Calculated properties

r²SCAN+rVV10 predicts that a Sr<sub>3</sub>Sn<sub>2</sub>O<sub>7</sub>(001)/ScAl<sub>3</sub>N<sub>4</sub>(010) [wurtzite (11-20)] junction has a work of separation of 2.11 J/m², a shortest distance across of 1.75 Å and an interface dipole of 0.00 eV.
r²SCAN gives C54-TiSi<sub>2</sub>(311)//Si(111) interface, P on Si site (areal density 1.3 × 10¹⁴ cm⁻²) (remark: an idealized interface; this method failed its lab check) a shift of the electron barrier (doped less clean) of -0.05 eV.